Zn12In (I4/mmm), Ga-for-Zn substitution (GaZn) (site 3 of 3), 4.17% Ga by BLYP -> N(E) within ~0.4 eV of E_F 0.302 states/eV per atom
ordered In0.5Ga0.5N (Amm2), neutral Ga-site vacancy (VGa) (site 2 of 2), 32-atom cell by DFT-r2SCAN -> net spin magnetic moment per cell 3 Bohr magnetons, maximum site-projected spin moment 0.701 Bohr magnetons
TaTi5Fe2 (P-4m2) by MACE-MPA-0 (machine-learned potential) -> compression modulus 129 GPa
TiNbI6 (C2/m) by r2SCAN+D3(BJ) -> magnetization M 0.08 μB per atom
NbFe2 (Fd-3m), neutral Nb vacancy, 24-atom cell by TPSS -> N(E) within ~0.4 eV of E_F 1.095 states/eV per atom, spin polarization P close to the Fermi level 1.94 %, net spin magnetic moment per cell 24.32 Bohr magnetons, maximum site-projected spin moment 1.868 Bohr magnetons
Au3Ag7In2 (P3m1), Li substituting for Ag (site 1 of 7), 1 in 28 by DFT-HSE06 -> N(E) within ~0.4 eV of E_F 0.278 states/eV per atom
stannite Cu2ZnSnS4, Ti-for-Sn substitution (TiSn), 1 in 5 by ωB97X -> calculated maximum bandgap in the neighbourhood of the Fermi energy 6.188 eV, calculated energy gap between occupied and unoccupied states 6.188 eV
CoTi2Se4 (C2/m) by DFT-PBEsol -> shortest interatomic contact 2.402 Å
ScCu2O4 (C2/c) by DFT-r2SCAN (remark: doubtful: the cell's symmetry or starting geometry may have kept it from a lower structure) -> unit cell dimension a 7.676 Å, lattice parameter c 5.429 Å
(10-10) NbW2 surface (P-3m1), 7.8 Å film by DFT-r2SCAN -> E_surf 3.40 J/m^2
kotulskite (PdTe) (P63/mmc), neutral Pd vacancy, 32-atom cell, Te-rich by OFR2 (remark: doubtful: it includes the strain energy of another functional's geometry) -> defect formation energy -0.18 eV
MgBe2Te3 (Cc) by HISS -> calculated smallest valence-to-conduction band gap at the same k-point 3.360 eV, hole effective mass (harmonic mean over directions) 0.334 mₑ